Calculated properties

crystal; space group; system; method; remark; result
TaW; Fd-3m; (311) surface, 3.9 Å film; hybrid DFT (HSE06); -; work function Φ 3.79 eV
Pd₂GeO₆; C2/m, #12; nanosheet, 2 monolayers; r²SCAN+D3(BJ); -; computed energy gap 1.74 eV
sodium boride Na₃B₂₀; P2/m, #10; carbon-on-boron substitution (site 2 of 6), 1-in-40 replacement; SG4; doubtful: it includes the strain energy of another functional's geometry; energy of substitution -0.76 eV
Hf₃Co₂Zn₃ intermetallic; P6̄2m, #189; (101̄0) facet, 5.8 Å thick film; hybrid DFT (HSE06); doubtful: it includes the strain energy of another functional's geometry; surface formation energy 2.23 J/m2
Nb3MoWAl; Cm; -; PET-OMat-S (machine-learned potential); -; V/N 17.1 Å3/atom
Pb₆SeS₃Te₂; C2, #5; -; DFT-LDA; doubtful: it includes the strain energy of another functional's geometry; excess enthalpy over a mechanical mixture of Immm Pb₃S₂Te and Immm Pb₃Se₂Te 1.081 meV atom⁻¹
RuPd₅GeSi₂ (110) surface; Amm2, #38; 6.9 Å thick film; DFT (r2SCAN); -; work function Φ 4.60 eV
In5N2As3; Cm; -; WC; -; DOS near EF (about ±0.4 eV) 0.060 states/eV per atom
CuGaAl intermetallic; P4/nmm, #129; (101) facet, 9.9 Å thick film; AM05; -; work function Φ 3.99 eV
erbium disilicate; C2/m, #12; -; OFR2; -; magnetic moment per atom 0.55 μ_B/atom
SrPtZn; P4/nmm; neutral Sr-on-Zn antisite, 24-atom cell, from the pure elements; DFT (PBEsol); -; ΔEf 0.99 eV
α-gallium(III) oxide (0001) surface; -; 4.5 Å thick film; SevenNet-l3i5+D3(BJ) (machine-learned potential); -; surface formation energy 1.32 J/m2